Calculations on monoclinic CrNdOS2 in C2/m, no. 12 with r2SCAN yield an effective density of states in the valence band at 300 K of 7.3e+18 cm⁻³, a ΔE to next VB (same spin) of 0.67 eV and a depth of the opposite-spin valence-band top below the VBM of 0.06 eV.